With RPBE on rescaled PBEsol geometries, we obtain for the solute Ag on the (111) surface of Co (Fm-3m) (unreconstructed, with the B step (close-packed, with a triangular microfacet), on the vicinal (332) surface with terraces 11.3 Å wide, one Ag per 7.3 Å of step, with Ag attached to the step as an adatom) a magnetic moment on the Ag atom of 0.0 Bohr magnetons.